Within revPBE, CrTiCN [R3m] is found to have a total magnetic moment per atom of 0.55 μB per atom.
perovskite potassium trifluoronickelate was studied in DFT-r2SCAN (remark: not the ground state), where its total magnetic moment per atom equals 0.40 μB per atom.
LiPd2FeO4 [C2/m] (+2% biaxial strain in the (010) plane) was studied in DFT-PBE, where its total magnetic moment per atom equals 0.29 μB per atom.
infinite-layer CaCoO2 [P4/mmm] was studied in DFT-PBEsol, where its total magnetic moment per atom equals 0.43 μB per atom.
Within DFT-PBE, intermetallic CoAuCuIn [F-43m] (-3.6% equibiaxial strain in (110), other strain components zero) is found to have a total magnetic moment per atom of 0.06 μB per atom.
intermetallic MnPt2Co [P3m1] was studied in DFT-PBEsol (remark: not the ground state), where its total magnetic moment per atom equals 1.39 μB per atom.
Within DFT-HSE06, sodium manganese fluoride (NaMnF4) [P21/c] is found to have a total magnetic moment per atom of 0.67 μB per atom.
ReNi2Si [Fm-3m] was studied in optB86b-vdW (remark: doubtful), where its total magnetic moment per atom equals 0.12 μB per atom.
praseodymium cuprate (Pr2CuO4) [I4/mmm] was studied in LDA (VWN), where its total magnetic moment per atom equals 0.50 μB per atom.
Within DFT-r2SCAN, CePdBi [F-43m] is found to have a total magnetic moment per atom of 0.33 μB per atom.
lead manganese oxide (Pb4Mn2O7) [Cmce] was studied in PBE+U, where its total magnetic moment per atom equals 0.61 μB per atom.
intermetallic FeCo6 [Cmcm] was studied in DFT (LDA), where its total magnetic moment per atom equals 1.68 μB per atom.
hafnium niobium titanium oxide (HfNbTi2O8) [Pmmm] (ε_biax = +1% in the (100) plane) was studied in DFT-PBE, where its total magnetic moment per atom equals 0.03 μB per atom.
LiMgZnMn3O8 [R3m] (ε_biax = -0.75% in the (0001) plane) was studied in DFT-PBEsol, where its total magnetic moment per atom equals 0.57 μB per atom.
Within DFT-PBE, V3Sb2Se3 [P-62m] (on the lattice of V3As2Se3) is found to have a total magnetic moment per atom of 0.41 μB per atom.
Within DFT-PBE, scandium vanadium germanide (ScV5Ge5) [C2/m] is found to have a total magnetic moment per atom of 0.00 μB per atom.